Simulation summary

r2SCAN+rVV10 run on SnSe (P4/nmm) finished: calculated band gap = 0.20 eV; vs observed: SnSe (Pnma): band gap 0.9 eV (approximate)